{"compound": "Ge3Sn", "space_group": "P3m1, no. 156", "method": "r2SCAN", "energy of formation [eV per atom]": 0.07}
{"compound": "delta-MgB2H8", "method": "r2SCAN", "energy of formation [eV per atom]": -0.22}
{"compound": "Al4P3As", "space_group": "R3m, no. 160", "method": "PBE+D3(BJ)", "mean electron mass [electron masses]": 0.33}
{"compound": "gallium(III) antimonide (GaSb)", "system": "cadmium replacing gallium, site fraction 1/16", "method": "PBE+D3(BJ)", "remark": "doubtful: it includes the strain energy of another functional's geometry", "substitution energy [eV]": 0.57}
{"compound": "Bi2Sb2SeTe5", "system": "isolated sheet", "method": "LDA", "ionization potential [eV]": 5.34}
{"compound": "C14 ZrMn2", "space_group": "P63/mmc", "method": "PBEsol", "net moment [μB per atom]": 0.32}
{"compound": "ZrGa3(100) surface", "space_group": "I4/mmm, no. 139", "system": "d_slab = 5.9 Å", "method": "PBE", "mean distance to the nearest neighbour [Å]": 2.763, "distance between the film's outermost nuclei [Å]": 3.937, "shortest distance between two atoms [Å]": 2.748}
{"compound": "RhTaO4(110) surface", "space_group": "I41md, no. 109", "system": "d_slab = 4.7 Å", "method": "HSE06@PBE", "electron affinity [eV]": 5.57}